{"compound": "hexagonal BiCuTe2(10-10) slab", "space_group": "P63mc, no. 186", "method": "r²SCAN+rVV10", "specific surface energy [J/m2]": 0.4}
{"compound": "trigonal Zr2N2S(01-13) slab", "space_group": "P-3m1, no. 164", "method": "r²SCAN+rVV10", "specific surface energy [J/m2]": 1.6}
{"compound": "orthorhombic RhPtGe(100) slab", "space_group": "Pnma, no. 62", "method": "r2SCAN meta-GGA", "specific surface energy [J/m2]": 1.6}
{"compound": "cubic Pt2Al(210) slab", "space_group": "Fm-3m, no. 225", "method": "DFT (PBE)", "specific surface energy [J/m2]": 1.6}